Simulation summary

compound; space group; system; method; remark; surface energy [J m-2]
AuCu3Sn4; C2/m; (010) surface, 4.2 Å film; RPBE; doubtful: it includes the strain energy of another functional's geometry; 0.7
wurtzite MgTe(101̄0) surface; P6₃mc; 8.0 Å thick; PBE; -; 0.3
MgAl₂N₂ (magnesium aluminum nitride); R3̄m; (112̄0) slab, 9.1 Å thick; SCAN; doubtful: it includes the strain energy of another functional's geometry; 2.0
orthorhombic MnP; Pnma; (001) surface, 8.8 Å film; SevenNet-0 (machine-learned potential); -; 1.6